DFT results

r2SCAN+D3(BJ)-ATM gives Al2V2O7 (C2/c) a volume of 11.3 Å³ per atom.
MACE-MPA-0 (machine-learned potential) gives Ti3Ir2NiGaSi2 (Amm2, no. 38) a formation energy of -0.80 eV per atom.
DFT-PBEsol gives the (10-10) face of Ba6NiCu (P-31c, no. 163) (thickness t = 13.2 Å) a work function of 2.45 eV.
DFT (LDA) predicts that the neutral V_O defect (5-fold site) in murdochite-type Mg6MnO8 (30-atom simulation cell, with respect to the elemental phases) (remark: doubtful: it includes the strain energy of another functional's geometry) has a formation energy of 5.95 eV.
DFT-r2SCAN predicts that the (110) face of Ti4IrCu (P4/mmm, no. 123) (thickness t = 4.2 Å) has a mean distance to the nearest neighbour of 2.494 Å, a distance between the film's outermost nuclei of 2.193 Å and a shortest distance between two atoms of 2.455 Å.
r2SCAN+D3(BJ) predicts that the Bi_Te defect (site 5 of 5) in Sb4STe5 (Pm, no. 6) (Bi doping level: 10%) has a lattice constant a of 7.316 Å, a lattice constant b of 4.224 Å and a mean distance from the doped site to its 6 nearest neighbours of 3.161 Å.
DFT-PBEsol predicts that the neutral V_Ga defect (site 3 of 4) in Ga9NAs8 (P31m, no. 157) (36 atoms per supercell) has a calculated gap between filled and empty levels of 0.000 eV.
DFT-PBEsol gives NpRh2Ge2 (I4/mmm) a calculated band gap of 0.00 eV.
vdW-DF2 predicts that the neutral In_i defect in In3Se2S2 (R3m, no. 160) (28-atom simulation cell, with respect to the elemental phases) (remark: doubtful: it includes the strain energy of another functional's geometry) has a formation energy of 0.08 eV.
DFT-r2SCAN gives the neutral H_i defect in Y6SnP2S3 (P-1, no. 2) (36-atom simulation cell, with respect to the elemental phases) a formation energy of 0.51 eV.
PET-OMat-S (machine-learned potential) gives the (001) face of MgTaGe (P4/nmm, no. 129) (thickness t = 14.0 Å) a surface energy of 0.77 J/m².
DFT-PBEsol predicts that Cu12AlAg3 (Immm, no. 71) (remark: doubtful: it relaxed to a cell whose proportions differ from the given one's by over 8%) has a formation energy of 0.01 eV per atom.
PET-OMat-S (machine-learned potential) predicts that the neutral Ru_Cu defect in RuNi2Cu (P-6m2, no. 187) (36-atom simulation cell, with respect to the elemental phases) has a formation energy of 0.73 eV.
DFT-r2SCAN predicts that a neutral P-on-As antisite (site 4 of 5) in InAl7PAs7 (Cm) (32-atom cell, from the pure elements) has a formation energy of -0.15 eV.
MACE-MPA-0 (machine-learned potential) predicts that the Co_Rh defect in Mg2RhAl3 (R-3m, no. 166) (1 of 4 replaced) has a substitution energy of 1.39 eV.
DFT-HSE06 gives the Te_Se defect (site 1 of 2) in Pb8S5Se3 (P2/m, no. 10) (1 of 6 replaced) a calculated widest gap near the Fermi level of 0.783 eV and a calculated gap between filled and empty levels of 0.783 eV.